Simulation summary

Crystal; Symmetry; System; experiment; Theory; Result
InAu2Tm2; P4/mbm; -; -; r2SCAN; atomic volume 22.4 A^3/atom
InGeSe; P-3m1; carriers: electrons; -; a thermal average over PBEsol's bands (fitted to HSE06's); electron conductivity effective mass (HSE06) 0.095 mₑ
NiAs-type ScTe; P63/mmc; (10-12) surface plane; -; PBEsol; E_surf 0.80 J m-2
ZnGaAlO4; Imma; (110) surface; -; r2SCAN; E_surf 1.50 J m-2
NbCa4Li3Si4; P-43m; -; -; r2SCAN; ΔHf -0.27 eV per atom
MgPdO3; C2/m; (131) surface; -; r2SCAN+rVV10; E_surf 1.49 J m-2
Ga3S4; Fd-3m; spin-orbit: if heavy; -; linear response in r2SCAN; λe-ph 0.53
HfTa8MoGa2; Cccm; (100) surface; -; r2SCAN; E_surf 2.51 J m-2
MgRb2Cl4; Pnma; -; -; DD-r2SCANH with spin-orbit coupling; theoretical bandgap 9.05 eV
ScAgO2; P63/mmc; carriers: electrons; -; a thermal average over PBEsol's bands (fitted to HSE06's); electron conductivity effective mass (HSE06) 0.622 mₑ
beta-Y2Si2O7; C2/m; -; Y2Si2O7 (γ, P21/c): bulk modulus 112 GPa (ceramic); r2SCAN, Reuss's bound at 300 K; r2SCAN-calculated K_Reuss at room temperature 143.2 GPa
BeCaBCN; P4/mbm; start: r²SCAN; -; GW (G0W0@r2SCAN); theoretical bandgap 1.84 eV
SnIn6Cu3TlSe13; R3; -; -; r2SCAN+rVV10; net magnetic moment μ 0.00 μB per atom
NiZrB2O6; R-3; -; -; r2SCAN; net magnetic moment μ 0.00 μB per atom
Ga6In3Cu37Si6; R3m; (10-11) surface plane; -; r2SCAN; E_surf 1.30 J m-2
SnGe7B24; Cm; -; -; HSE06; atomic volume 10.8 A^3/atom